DFT results

Crystal  System  Theory  Remark  C_Q(¹¹⁵In) [MHz]
underdense amorphous InGaZnO4 of density 4.75 g/cm³  In atom (bonded to 5 O; 3.46 Å from the defect) at an O vacancy holding one H (charge +1; as H on metal; the missing O was bonded to 2 In and 1 Ga; nearest metals Ga at 1.8 Å, In at 2.3 Å, In at 2.7 Å, Zn at 3.2 Å and In at 3.5 Å)  HSE06 on r2SCAN geometries  such values missed their lab check, which had only other elements; a learned potential made the glass  -135